Computed values

Compound, Space group, System, Theory, Remark, Substitutional energy [eV]
AgIn3Ti12, "P4/mmm, No. 123", "substitutional silicon impurity at the indium site (Si_In) (site 2 of 2), 1 in every 6 substituted", SOGGA11, doubtful: it includes the strain energy of another functional's geometry, -0.90
Y2Ir3Rh, R-3m, "Au substituting for Rh, 1 in 4", SCAN, doubtful: it includes the strain energy of another functional's geometry, 0.41
chalcopyrite silver gallium diselenide, "I-42d, No. 122", "substitutional cadmium impurity at the silver site (Cd_Ag), 1 in every 8 substituted", r²SCAN+rVV10, -, 0.34
Ba2OTe, "P4/nmm, No. 129", "substitutional bromine impurity at the oxygen site (Br_O), 1 in every 8 substituted", r2SCAN, doubtful, 3.20
Al2Y8Zn, "P-1, No. 2", "substitutional lutetium impurity at the yttrium site (Lu_Y) (next to 2 Al, 10 Y and 1 Zn), 1 in every 24 substituted", PET-OMAD-S (machine-learned potential), -, 0.31
N4Nb3Zr, "P-6m2, No. 187", "substitutional boron impurity at the nitrogen site (B_N) (next to 6 Nb), 1 in every 16 substituted", r2SCAN, -, 1.89
CN2Ti6, "P42/mnm, No. 136", "substitutional arsenic impurity at the nitrogen site (As_N), 1 in every 8 substituted", HSE06, -, 4.53
Co2PtCu4Al3, P3m1, "Ni substituting for Cu (site 4 of 4), 1 in 12", r²SCAN+rVV10, doubtful: it includes the strain energy of another functional's geometry, -0.14
Bi2FeO6, "P42/mnm, No. 136", "substitutional silicon impurity at the bismuth site (Si_Bi), 1 in every 8 substituted", r2SCAN, -, -4.08
MnPd11, Immm, "Cu substituting for Pd (site 2 of 5), 1 in 33", r2SCAN, not the ground state, -0.09
Mg2Rh5ZnB2, P4/mbm, "Ag substituting for Mg, 1 in 8", PBEsol, -, 1.78
chalcopyrite zinc tin diphosphide, -, "substitutional sodium impurity at the tin site (Na_Sn), 1 in every 8 substituted", PBEsol, -, 1.62